Simulation summary

Calculations on CH3C(CH2)OH adsorbed on Ru(0001) with detailed balance with unit sticking on rev-vdW-DF2 (remark: this method missed its lab check on binding energies) yield a common logarithm of the desorption rate coefficient k_des in s⁻¹ at 200 °C of 1.6, a common logarithm of the desorption rate coefficient k_des in s⁻¹ at 300 °C of 4.4 and a common logarithm of the desorption rate coefficient k_des in s⁻¹ at 400 °C of 6.4. With detailed balance with unit sticking on r2SCAN+rVV10//rev-vdW-DF2, we obtain for SiF4(ads) on Mo(111) (remark: the same calculation in rev-vdW-DF2 missed its lab check on binding energies) a common logarithm of the desorption rate coefficient k_des in s⁻¹ at 200 °C of 10.1, a common logarithm of the desorption rate coefficient k_des in s⁻¹ at 300 °C of 10.8 and a common logarithm of the desorption rate coefficient k_des in s⁻¹ at 400 °C of 11.2. Calculations on SiH2Br2 adspecies on the Si termination of tetragonal MoSi2(112) with detailed balance with unit sticking on r2SCAN+rVV10//rev-vdW-DF2 (remark: the same calculation in rev-vdW-DF2 missed its lab check on binding energies) yield a common logarithm of the desorption rate coefficient k_des in s⁻¹ at 200 °C of 11.8, a common logarithm of the desorption rate coefficient k_des in s⁻¹ at 300 °C of 12.5 and a common logarithm of the desorption rate coefficient k_des in s⁻¹ at 400 °C of 13.0. Calculations on C2H4 on a C54 TiSi2(131) surface terminated by both Si and Ti atoms (indexed with a < b < c) with detailed balance with unit sticking on optB88-vdW//rev-vdW-DF2 (remark: the same calculation in rev-vdW-DF2 missed its lab check on binding energies) yield a common logarithm of the desorption rate coefficient k_des in s⁻¹ at 200 °C of 4.0, a common logarithm of the desorption rate coefficient k_des in s⁻¹ at 300 °C of 6.3 and a common logarithm of the desorption rate coefficient k_des in s⁻¹ at 400 °C of 7.9. With detailed balance with unit sticking on RPBE//rev-vdW-DF2, we obtain for CH2CHI adsorbed on Rh(111) (remark: the same calculation in rev-vdW-DF2 missed its lab check on binding energies; some starts fell apart, so it may be short-lived) a common logarithm of the desorption rate coefficient k_des in s⁻¹ at 200 °C of 9.2, a common logarithm of the desorption rate coefficient k_des in s⁻¹ at 300 °C of 10.6 and a common logarithm of the desorption rate coefficient k_des in s⁻¹ at 400 °C of 11.5.